r²SCAN run on Ge, (Bi_Ge + P_Ge) complex, most stable configuration of each charge state (remark: the pair may not be bound) finished: principal value of the isotropic elastic dipole tensor, P, for q = +2 and E_F = E_VBM (positive = expansive) = 7.5 eV